First-principles data

Task: estimate the r2SCAN on r2SCAN+rVV10 geometries result for a surface O atom (bonded to O and 3 Zr; 1.1 Å below the adsorbate-free surface's top heavy atom) beside reacted F2 (split into 2 × F (on Zr)) on OH-terminated m-ZrO₂(1̄11) (4.5 bridging OH nm⁻²) (surface concentration Γ = 0.75 nm⁻²) (remark: other products may be lower; less sure, as electrons probably drifted into a level that the hole pulls down).
Answer: final-state Bader charge of O, including the core-hole charge -0.41 e

Task: estimate the DFT (r2SCAN) result for the gallium–aluminum complex (Gaᵢ–Al_Ga) in β-Ga₂O₃ (#12) (charge state +3, at the Ga site coordinated by 4 O at 1.84–1.87 Å).
Answer: Bader partial charge q on one oxygen atom lying 1.3 Å from the defect center -1.42 e, Bader partial charge q on one gallium atom lying 1.5 Å from the defect center 1.86 e, mean QTAIM charge q(O) of 2 atoms 1.9 Å from the centre of the defect -1.42 e, Bader partial charge q on one oxygen atom lying 2.2 Å from the defect center -1.26 e, Bader partial charge q on one gallium atom lying 3.0 Å from the defect center 1.91 e and mean QTAIM charge q(O) of 2 atoms 3.0 Å from the centre of the defect -1.30 e

Task: estimate the r2SCAN on r2SCAN+rVV10 geometries result for an O atom (in CH3O3S; bonded to S; accepting an H bond from O) of reacted MeSO3H (split into CH3O3S (on Mo) and H (on O)) on O-covered Mo(110) (0.50 ML, threefold sites, 2×1) (surface concentration Γ = 0.89 nm⁻²) (remark: other products may be lower).
Answer: initial-state Bader charge of O (no core hole) -1.32 e, final-state Bader charge of O, including the core-hole charge -0.76 e and ΔN_Bader of the adsorbate (core-hole state minus ground state, overestimates charge transfer) 0.35

Q: What does DFT (r2SCAN) give for the hafnium–hafnium complex (Hf_In–Hf_In) in monoclinic ZnGaInO₄ (#10) (Ga and Zn ordered in rows, charge +2, on the In site with 6 O at 2.17 to 2.23 Å, atom: O with 1 Zn at 2.08 Å, 2 Hf at 2.09 to 2.18 Å and 1 In at 2.19 Å, 2.1 Å from the defect)?
A: The ground-state partial charge on oxygen from Bader analysis is -1.32 e and the O Bader charge variation ΔQ with respect to the perfect lattice is -0.04 e.

Task: estimate the DFT (r2SCAN) result for an added oxygen atom in amorphous Ti₃₅Si₂₂N₄₃ (in one cell, at the most stable site, with nearby atoms Si 1.66, Ti 2.04, Ti 2.12, Ti 2.20 Å away) (remark: a learned potential made the glass).
Answer: Bader charge on O -1.52 e, estimated oxygen partial volume v_O 6.2 Å3, change in the cell's magnetic moment on adding O -0.29 μB and maximum host-atom displacement (Ti atom) 0.36 Å

Task: estimate the DFT (r2SCAN) result for a vacancy of La next to a vacancy of O in hexagonal La2O3 (P-3m1) (charge -1, on the O site with 4 La at 2.37 to 2.45 Å, atom: O with 3 La at 2.28 to 2.33 Å, 2.5 Å from the defect).
Answer: ground-state partial charge on oxygen from Bader analysis -1.33 e and O Bader charge variation ΔQ with respect to the perfect lattice 0.03 e

Q: What does RPBE give for the bound vacancy–oxygen pair in hexagonal Co (#194) (FM, O coordinated by 5 Co)?
A: The Bader charge on O is -1.02 e, the Bader atomic volume of oxygen is 9.0 Å3, the O site moment, m(O) is 0.19 μB and the net magnetic moment change vs. the perfect lattice is -0.9 μB.

Q: What does DFT (r2SCAN) give for a hydrogen interstitial defect in zircon-type HfSiO₄ (q = +1)?
A: The Bader partial charge q on one oxygen atom lying 3.4 Å from the defect center is -1.49 e and the Bader partial charge q on one oxygen atom lying 4.3 Å from the defect center is -1.46 e.

Q: What does r2SCAN on r2SCAN+rVV10 geometries give for an O atom (bonded to C and Ti; accepting 2 H bonds from O; one of 4 alike) of intact adsorbed Ti(OiPr)4 on hydroxylated α-Al2O3(0001), with 15.3 bridging OH per nm² (coverage 0.73 per nm²)?
A: The initial-state Bader charge of O (no core hole) is -1.17 e, the final-state Bader charge of O, including the core-hole charge is -0.71 e, the ΔN_Bader of the adsorbate (core-hole state minus ground state, overestimates charge transfer) is 0.11 and the highest minus lowest initial-state O 1s core-level shift (CLS) among like atoms is 0.43 eV.

Task: estimate the DFT (r2SCAN) result for the sulfur–gallium complex (S_O–Ga_Si) in alpha-quartz SiO₂ (#154) (q = -1).
Answer: Bader partial charge q on one oxygen atom lying 2.3 Å from the defect center -1.50 e, Bader partial charge q on one oxygen atom lying 2.4 Å from the defect center -1.50 e, Bader partial charge q on one oxygen atom lying 2.5 Å from the defect center -1.49 e, Bader partial charge q on one silicon atom lying 2.6 Å from the defect center 3.14 e, Bader partial charge q on one oxygen atom lying 3.1 Å from the defect center -1.63 e and Bader partial charge q on one silicon atom lying 3.2 Å from the defect center 3.24 e

Task: estimate the DFT (r2SCAN) result for an oxygen interstitial defect in tetragonal Al₃Nb (#139) (energetically preferred site, O with 5 Al and 1 Nb neighbors).
Answer: Bader charge on O -1.89 e and Bader atomic volume of oxygen 11.5 Å3

Task: estimate the DFT (r2SCAN) result for an O atom (bonded to 2 Al at 1.70 to 1.85 Å and 1 Mg at 1.98 Å; bonded to the added Mg; 3.3 Å into the amorphous Al2O3 from the electrode's outer plane) at Mg on Al's site (2.5 Å into the amorphous Al2O3 from the electrode's outer plane) in a stack of a-Al₂O₃ between two Mo(110) contacts (6.2 extra O/nm²) (remark: one small model of the interface; the stack has a lower, rebuilt form).
Answer: ground-state atoms-in-molecules (AIM) charge on O -1.70 e and number of electrons gained by the core-ionized atom in bands within ~1 eV of E_F 0.00